Computed values

formula, symmetry, theory, result
hexagonal PaNiP, P6_3/mmc, r2SCAN meta-GGA, density 10.61 g/cm³; cohesive energy 5.97 eV/atom; states at Fermi level 0.35 per eV per atom
tetragonal Cu3Al2Te4I, I-4m2, r2SCANh, volume 27.4 Å³ per atom